With G0W0 with the Bethe-Salpeter equation (from r2SCAN), we obtain for Tm2TiO5 (space group Pnma) (remark: 4f levels left out) an energy of the lowest-lying direct excitonic state at the G₀W₀+BSE level of 4.95 eV and a computed exciton binding energy included in the optical gap of 1.02 eV.

With G0W0 with the Bethe-Salpeter equation (from r2SCAN), we obtain for Sr3Al2O6 (space group I4/mmm) an energy of the lowest-lying direct excitonic state at the G₀W₀+BSE level of 3.92 eV and a computed exciton binding energy included in the optical gap of 0.81 eV.

With G0W0 with the Wannier-Mott model (from r2SCAN), we obtain for LiSmS2 (space group I4_1/amd) (remark: with the binding by the Wannier-Mott model) an energy of the lowest-lying direct excitonic state at the G₀W₀+BSE level of 3.45 eV.

Calculations on ordered Ba0.5Sr0.5ZrO3 (space group P4/mmm) with G0W0 with the Bethe-Salpeter equation (from r2SCAN) yield an energy of the lowest-lying direct excitonic state at the G₀W₀+BSE level of 5.37 eV and a computed exciton binding energy included in the optical gap of 0.35 eV.

With G0W0 with the Bethe-Salpeter equation (from r2SCAN), we obtain for NaInSi2O6 pyroxene an energy of the lowest-lying direct excitonic state at the G₀W₀+BSE level of 6.46 eV and a computed exciton binding energy included in the optical gap of 0.64 eV.

Calculations on Mg2ZnO3 (space group P-3m1) with G0W0 with the Bethe-Salpeter equation (from r2SCAN) yield an energy of the lowest-lying direct excitonic state at the G₀W₀+BSE level of 5.65 eV and a computed exciton binding energy included in the optical gap of 0.40 eV.

Calculations on Ti3SnO8 (space group P2) with G0W0 with the Bethe-Salpeter equation (from r2SCAN) yield an energy of the lowest-lying direct excitonic state at the G₀W₀+BSE level of 3.94 eV and a computed exciton binding energy included in the optical gap of 0.43 eV.

Calculations on InGa3N4 (space group Cm) with G0W0 with the Wannier-Mott model (from r2SCAN) yield an energy of the lowest-lying direct excitonic state at the G₀W₀+BSE level of 2.27 eV.

With G0W0 with the Bethe-Salpeter equation (from r2SCAN), we obtain for HfF4 (space group C2/c) an energy of the lowest-lying direct excitonic state at the G₀W₀+BSE level of 8.22 eV and a computed exciton binding energy included in the optical gap of 1.54 eV.

Calculations on NaNd(CO3)2 (space group Pmc2_1) with G0W0 with the Bethe-Salpeter equation (from r2SCAN) (remark: 4f levels left out) yield an energy of the lowest-lying direct excitonic state at the G₀W₀+BSE level of 6.03 eV and a computed exciton binding energy included in the optical gap of 2.30 eV.

With G0W0 with the Bethe-Salpeter equation (from r2SCAN), we obtain for SrCaMgSi2O7 (space group P2_1) an energy of the lowest-lying direct excitonic state at the G₀W₀+BSE level of 7.27 eV and a computed exciton binding energy included in the optical gap of 0.89 eV.

Calculations on Na3SbSe3 (space group P2_13) with G0W0 with the Bethe-Salpeter equation (from r2SCAN) yield an energy of the lowest-lying direct excitonic state at the G₀W₀+BSE level of 2.87 eV and a computed exciton binding energy included in the optical gap of 0.51 eV.